Computed values

r²SCAN+rVV10 with independent particles and HSE06's gap, at 589 nm gives DyHS (space group P-6m2) (remark: 4f levels left out) a birefringence at 589 nm (if below the direct band gap) of 0.060 and a refractive index at 589 nm (for photon energies below the direct gap) of 2.76. DFT (r2SCAN) gives rhombohedral Ti₄Sc₂BeLiN₇ (space group R3m, #160) a volume of 9 Å3/atom.